Calculated properties

Compound & Case & Theory & Remark & Core-level Zr 3d binding-energy shift (relative to the mean line inside the orthorhombic Hf0.5Zr0.5O2 without the defect) [eV] & Initial-state part of the Zr 3d shift (relative to the mean line inside the orthorhombic Hf0.5Zr0.5O2 without the defect) [eV] & Final-state (screening) part of the Zr 3d shift (relative to the mean line inside the orthorhombic Hf0.5Zr0.5O2 without the defect) [eV] \\
\hline
orthorhombic Hf0.5Zr0.5O2(100) on amorphous SiO2 & Zr atom (bonded to 6 O at 1.98 to 2.25 Å; 2.5 Å from the defect's centre; 6.5 Å into the orthorhombic Hf0.5Zr0.5O2 from the other interface) at an O vacancy (charge +2; 4.5 Å into the orthorhombic Hf0.5Zr0.5O2 from the interface) in a stack & PBEsol ΔSCF on HSE06 geometries & atoms' shifts narrowly missed their lab check; one small model of the interface; the alloy is an ordered stand-in; includes a wider rearrangement of the stack & 0.20 & 0.18 & 0.02 \\